At the r2SCAN+rVV10 level, a C atom (bonded to 3 H and Si; one of 6 alike) of intact adsorbed SiMe3(NHSiMe3) on adsorbate-free hexagonal La2O3(0001) (adsorption density 0.83 nm⁻²) shows a bond length C-H of 1.09 Å, a bond length C-Si of 1.88 Å and a height above the adsorbate-free surface's top heavy atom of 5.0 Å. At the r2SCAN+rVV10//rev-vdW-DF2 level, Ir(hfac)(CO)2 adsorbed on Ir(211) precovered with 5.5 CH3 per nm² (1.82 nm² cell, hfac: hexafluoroacetylacetonate) (remark: the same calculation in rev-vdW-DF2 missed its lab check on clean surfaces; an adsorbed state may be short-lived) shows a change in adsorption energy from the clean surface (positive if weaker) of 1.62 eV.